Formula & Space group & System & Theory & Remark & Result \\
\hline
CoWO3F2 & Cmcm, No. 63 & T = 300 K & r²SCAN+U & - & cubic-to-harmonic force ratio in percent at classical thermal displacements 14; percent of heat-carrying phonon scattering due to four-phonon processes 18; off-diagonal contribution to lattice thermal conductivity in percent 23 \\
YCuMgSe3 & P2_1/m, No. 11 & n-type carriers & HSE06 with spin–orbit coupling & - & thermoelectric power at 600 K and a carrier density of 1e+18 cm⁻³ -494 uV/K; thermoelectric power at 600 K and a carrier density of 1e+19 cm⁻³ -298 uV/K; thermoelectric power at 600 K and a carrier density of 1e+20 cm⁻³ -124 uV/K \\
CrTiMoO6 & P4_2nm, No. 102 & - & r²SCAN+U and HSE06 & - & largest thickness-shear coupling k² 0.9 %; maximum effective transverse piezoelectric coefficient e31,f 0.37 C/m²; energy-harvesting figure of merit FOM_max 0.28 GPa \\
Hf2TiNi4Sb4 & I-42m & - & r²SCAN with spin–orbit coupling & The undoped crystal's own electrons and holes change the coefficient by 10 μV/K or more up to 10¹⁸ per cm³ at 600 K and up to 10¹⁹ at 900 K, and the second set's often at heavier doping and lower temperature too. Those values hang on the gap, and on giving electrons and holes the same relaxation time. HSE06 gives these bands a gap of 0.73 eV & undoped Seebeck coefficient at 300 K in the density-of-states scattering model 343 uV/K; undoped Seebeck coefficient at 600 K in the density-of-states scattering model 184 uV/K; undoped Seebeck coefficient at 900 K in the density-of-states scattering model 57 uV/K \\
Co3TeO6 & R3, No. 146 & - & r²SCAN+U and HSE06 & - & largest ωLO among the polar modes 703 1/cm \\
ZnSnAsP & I2_12_12_1, No. 24 & T = 600 K & r²SCAN & - & lattice thermal conductivity 11 W m⁻¹ K⁻¹; isotope-pure lattice thermal conductivity (LTC) 11 W m⁻¹ K⁻¹; lattice thermal conductivity κL for 100 nm grains 4.0 W m⁻¹ K⁻¹; lattice heat diffusivity 6.2 mm²/s; volumetric specific heat at constant volume 1.70 MJ/(m³ K); specific-heat-weighted anharmonic phonon linewidth in percent of frequency 2.1 \\
K2TeO3 & P-3, No. 147 & - & r²SCAN & - & rms displacement of K along c at 298 K 0.135 Å; rms vibrational amplitude of potassium in a direction perpendicular to c at 298 K 0.151 Å; rms displacement of Te along c at 298 K 0.107 Å; rms vibrational amplitude of tellurium in a direction perpendicular to c at 298 K 0.118 Å; rms displacement of O along c at 298 K 0.179 Å; rms vibrational amplitude of oxygen in a direction perpendicular to c at 298 K 0.156 Å \\
LaRhTe & F-43m, No. 216 & - & r²SCAN and r²SCAN+rVV10 & signs depend on the cell's orientation & electronic term of the EO tensor element r41 1.66 pm/V \\
CaAg(SeO3)2 & C2/c, No. 15 & - & r²SCAN & without LO-TO splitting & maximum zone-center phonon frequency (no LO-TO splitting) 865 1/cm \\
RuSn2 & I4/mcm, No. 140 & - & PBEsol with spin–orbit coupling & - & λ 0.60; Σλ_ν/λ for the three lowest phonon branches (ν = 1–3) 50 %; superconducting transition temperature 1.8 K; anisotropic superconducting transition temperature 2.3 K; superconducting transition temperature from the McMillan formula 2.0 K; Tc^AD 2.1 K \\
LiNdTiO4 & P4/nmm, No. 129 & - & r²SCAN & - & phonon contribution to the Helmholtz free energy (T = 50 K) 67 meV/atom; phonon contribution to the Helmholtz free energy (T = 100 K) 66 meV/atom; phonon contribution to the Helmholtz free energy (T = 200 K) 57 meV/atom; phonon contribution to the Helmholtz free energy (T = 298 K) 42 meV/atom; phonon contribution to the Helmholtz free energy (T = 600 K) -42 meV/atom; phonon contribution to the Helmholtz free energy (T = 1000 K) -208 meV/atom \\
reedmergnerite (NaSi3BO8) & - & - & r²SCAN & - & rms atomic displacement of sodium per Cartesian direction at 0 K 0.072 Å; rms atomic displacement of silicon per Cartesian direction at 0 K 0.041 Å; rms atomic displacement of boron per Cartesian direction at 0 K 0.051 Å; rms atomic displacement of oxygen per Cartesian direction at 0 K 0.057 Å \\
pseudobrookite-type Sc2TiO5 & - & - & r²SCAN & - & largest ωLO among the polar modes 861 1/cm \\
K2NaInCl6 & P2_1/c, No. 14 & - & r²SCAN+rVV10 & - & average on-site IFC (K) 29 N/m; average on-site IFC (Na) 39 N/m; average on-site IFC (In) 169 N/m; average on-site IFC (Cl) 59 N/m \\
BaAl2S4 & P4/nbm, No. 125 & - & r²SCAN+rVV10 & - & rms atomic displacement of barium per Cartesian direction at 298 K 0.114 Å; rms atomic displacement of aluminum per Cartesian direction at 298 K 0.099 Å; rms atomic displacement of sulfur per Cartesian direction at 298 K 0.105 Å \\
SrCu2GeSe4 & Ama2, No. 40 & - & r²SCAN & signs depend on the cell's orientation & ionic contribution to the electro-optic coefficient r33 0.14 pm/V; ionic contribution to the electro-optic coefficient r51 0.40 pm/V; ionic contribution to the electro-optic coefficient r13 -0.25 pm/V; ionic contribution to the electro-optic coefficient r42 0.63 pm/V; ionic contribution to the electro-optic coefficient r23 0.95 pm/V \\
Sr2Ag2SbP & P-6m2 & - & r²SCAN+rVV10 & - & average phonon frequency of the Sr atoms 105 1/cm; average phonon frequency of the Ag atoms 94 1/cm; average phonon frequency of the Sb atoms 120 1/cm; average phonon frequency of the P atoms 187 1/cm \\
Ba4Co3NbO12 & P1 & - & r²SCAN+U and PBEsol+U & - & largest ωLO among the polar modes 790 1/cm \\
KGdP2O7·2H2O & P2_1/c, No. 14 & - & r²SCAN & - & average phonon frequency of the K atoms 111 1/cm; average phonon frequency of the Gd atoms 137 1/cm; average phonon frequency of the H atoms 1685 1/cm; average phonon frequency of the P atoms 641 1/cm; average phonon frequency of the O atoms 472 1/cm \\
Ge(SO4)2 & C2/c & - & r²SCAN and r²SCAN+rVV10 & - & electronic dielectric constant 2.50; ionic dielectric constant 1.89; index of refraction 1.58; optical anisotropy Δn 0.155; normal-incidence reflectivity from ε∞ 0.051; electronic polarizability αe 11.2 Å³ per formula unit \\
Ba3Sr2CaTe6 & C2/m, No. 12 & - & r²SCAN+rVV10 and r²SCAN & - & Fröhlich α (holes) 1.68; binding energy E_pol of a hole polaron 34 meV; polaron effective mass mp* (holes) 0.67 m_e; mean polar LO phonon energy 20 meV \\
Na2Pd3O4 & Immm, No. 71 & - & r²SCAN & - & rms atomic displacement of sodium per Cartesian direction at 298 K 0.102 Å; rms atomic displacement of palladium per Cartesian direction at 298 K 0.069 Å; rms atomic displacement of oxygen per Cartesian direction at 298 K 0.083 Å \\
Y2CuAuO4 & P-6m2 & - & r²SCAN & - & cell volume per atom 16 Å3/atom \\
BiAs2S4 & P1, No. 1 & - & r²SCAN with spin–orbit coupling & The undoped crystal's own electrons and holes change the coefficient by 10 μV/K or more up to 10¹⁸ per cm³ at 900 K, and the second set's often at heavier doping and lower temperature too. Those values hang on the gap, and on giving electrons and holes the same relaxation time. r2SCAN usually makes a gap too narrow. HSE06 gives these bands a gap of 1.36 eV & undoped Seebeck coefficient at 600 K in the density-of-states scattering model -357 uV/K; undoped Seebeck coefficient at 900 K in the density-of-states scattering model -304 uV/K \\